[r²SCAN] monoclinic ordered Cd0.5Hg0.5Se0.25Te0.125S0.625 (Cm, #8): energy of mixing from Cd2Hg2SeTe3 and Cd2Hg2SeS3 in the P3m1 structure = 4.354 meV/atom
[r²SCAN] monoclinic ordered Cd0.5Hg0.5Se0.25Te0.25S0.5 (Cm, #8): energy of mixing from Cd2Hg2SeTe3 and Cd2Hg2SeS3 in the P3m1 structure = 7.752 meV/atom
[r²SCAN] monoclinic ordered Cd0.5Hg0.5Se0.25Te0.5S0.25 (Cm, #8): energy of mixing from Cd2Hg2SeTe3 and Cd2Hg2SeS3 in the P3m1 structure = 6.658 meV/atom